- TiSiC2 [P3m1]: MACE-MPA-0 (machine-learned potential) (remark: without LO-TO splitting) highest zone-center phonon 700 cm⁻¹